Calculated properties

Se-doped GaAs (F-43m, 8.1×10²⁰ cm⁻³, 3.7% of As sites substituted), periodic array of neutral dopants, at the undoped r2SCAN lattice, no spin-orbit coupling; r2SCAN (remark: the same calculation in HSE06 missed its lab check; the sampled k-points may miss some valleys); optical effective mass of the electrons: 0.212 m_e; unscreened plasma energy: 2.30 eV